Calculated properties

formula  system  functional  remark  shortest bond from adsorbate Cl to surface Al [Å]  largest change in Cl-Cl bond length on adsorption [Å]
adsorption structure of Cl₂ on bare, non-hydroxylated α-Al₂O₃(0001)  molecular adsorption, coverage 0.73 nm⁻²  r2SCAN+rVV10  at best metastable, as a reacted form is lower in r2SCAN+rVV10  2.36  0.079